First-principles data

Within HSE03, the Mg4AuZn3 (10-10) surface (R-3m, No. 166) (thickness t = 5.3 Å) is found to have a theoretical band gap of 0.00 eV.
Within RS-DDH, S_Se in Au3VSe4 (P-43m, No. 215) (1 of 16 replaced) is found to have a theoretical widest gap near the Fermi level of 1.251 eV and a theoretical gap between filled and empty levels of 1.251 eV.
Within HSE12s, neutral V_Au (4-fold site) in Ba2MgAu3Zn4 (P-4m2, No. 115) (30-atom simulation cell) is found to have a density of states within about 0.4 eV of the Fermi level of 0.494 states/eV per atom.
Within PBEsol, ZrCr6P4 (P-6m2, No. 187) is found to have a lattice constant a of 7.003 Å, a lattice constant c of 3.161 Å, a density of 6.520 g/cm³, a mean distance to the nearest neighbour of 2.340 Å and a mean distance from Cr to its 4 nearest neighbours of 2.312 Å.
Within optB88-vdW, Ta2CN (P-6m2, No. 187) is found to have a density of states within about 0.4 eV of the Fermi level of 0.509 states/eV per atom.
NiCo2Se4 (I41/amd) was studied in LDA, where its density of states within about 0.4 eV of the Fermi level equals 0.569 states/eV per atom.
Within SOGGA, the (101) surface of BaAl2Si2 (I4/mmm) (12.0 Å film) is found to have a surface energy of 0.93 J/m².
Within BEEF-vdW, Cl_Br (site 2 of 2) in Te2Br (Pnma, No. 62) (1 of 16 replaced) is found to have a substitution energy of -0.17 eV.
Within r2SCAN+D3(BJ), W2S2SeTe (Cm) is found to have a mean electron mass of 0.50 electron masses.
Within PET-OMat-S (machine-learned potential), neutral V_Hf (next to 4 C and 2 N) in Hf5CN4 (I4/mmm, No. 139) (50-atom host supercell, chemical potentials taken from the elemental phases) is found to have a defect formation energy of 4.78 eV.
Within HSE06, In substituting for Sn (site 1 of 2) in Sn2Si5CGe6 (P1) (1 in 6) is found to have a theoretical widest gap near the Fermi level of 0.786 eV and a theoretical gap between filled and empty levels of 0.000 eV.
Within HSE06, the Ti2Ta2Ru3Cu (11-20) surface (R3m, No. 160) (thickness t = 10.9 Å) is found to have a theoretical band gap of 0.00 eV.